Computed values

Within DFT (r2SCAN), Ir (fcc) sigma-7 (321)[-111] symmetric tilt grain boundary with F solute (one solute per 0.83 nm² of GB, occupying the Ir site that is most compressed) (remark: this method missed its lab check) is found to have an E$_{seg}$ vs. substitutional solute in bulk Ir (E$_{seg}$ < 0: segregation favored) of -0.11 eV.